DFT results

- Fe6 Ge6 Zr1 (space group Immm): r²SCAN ΔEf -0.19 eV per atom